Calculated properties

* tetragonal Fe<sub>2</sub>B(101)/tetragonal AlGaAs<sub>2</sub>(100) [zincblende (110)]: r²SCAN+rVV10 minimum atom–atom distance between film and substrate 2.13 Å, interface dipole potential -0.236 eV
* Cd<sub>8</sub>Ni<sub>4</sub>Li in I4/mmm, tetragonal, (100) face, spin-restricted: r2SCAN meta-GGA surface energy per unit area 0.96 J m⁻²